DFT results

Q: What does GGA-PBEsol give for randomly placed Ta vacancies in TaSi2 [P6222] (3.2 per 100 lattice sites, or 10% of the Ta sites)?
A: The typical distance from Ta to the nearest Ta is 3.19 Å, the typical distance from Ta to the nearest Si is 2.59 Å and the typical distance from Si to the nearest Si is 2.54 Å.

Task: estimate the GGA-PBEsol result for a random distribution of Al on the Ta sublattice of Al3Ta [I4/mmm] (DO22 structure, 6.2 defects/100 lattice sites = 25% of Ta positions).
Answer: typical distance from Ta to the nearest Ta 3.82 Å, typical distance from Ta to the nearest Al 2.72 Å and typical distance from Al to the nearest Al 2.72 Å